Calculated properties

CaBiS2F (space group P4/nmm), hydrogen in an interstitial position (H_{i})
functional: a hydrogen-like model (on r2SCAN+rVV10's band mass)
remark: a hydrogen-like estimate
depth of the defect's deepest level from the nearer band edge: 0.00 eV
EC − ED: 0.00 eV

ordered Ga0.875Al0.125As (space group F-43m), germanium-for-arsenic substitution (GeAs)
functional: a hydrogen-like model (on r2SCAN's band mass)
remark: a hydrogen-like estimate
depth of the defect's deepest level from the nearer band edge: 0.04 eV
dopant acceptor ionisation energy from the valence-band edge: 0.04 eV

Al17O21N3 (space group P1), beryllium-for-aluminum substitution (BeAl)
functional: r2SCAN, against HSE06's band edges
depth of the defect's deepest level from the nearer band edge: 2.39 eV
acceptor ionisation energy (EA − EV): 2.39 eV
classical energy barrier to non-radiative capture at the defect: 0.65 eV
acceptor-related emission peak energy: 1.98 eV

Sr3Ga3SbSi2O14 (space group P321), magnesium in an interstitial position (Mg_{i})
functional: r2SCAN, against HSE06's band edges
depth of the defect's deepest level from the nearer band edge: 1.32 eV